Calculated properties

Calculations on an N atom (in C2H7NSi; bonded to 2 C and Si) of the adsorbed product of the step O-H* + O-SiH(NMe2)2* → (O)2SiH(NMe2)* + HNMe2 (earlier: SiH(NMe2)3 binds at O-H and loses NMe2 as HNMe2) on a-SiO2 with OH coverage of 4.1 nm⁻² (adsorbate coverage of 0.69 per nm²) with HSE06 ΔSCF on r2SCAN+rVV10 geometries (remark: its lab check passed, but had no case like this; one small patch, and a learned potential made the glass; the surface is metastable, as it has a lower form; the product may have lower forms) yield a N 1s core ionization energy (relative to the vacuum level of the surface with no adsorbate, calibrated using one experimental peak) of 404.40 eV.